DFT results

Q: What does r2SCAN+rVV10 give for SiH(NMe2)3 adsorbed on fluorinated α-Al2O3(0001), with 15.3 bridging F per nm² (molecularly adsorbed at 0.73 per nm²)?
A: The shortest nonbonded distance from H of the adsorbed species to F of the substrate surface is 2.54 Å.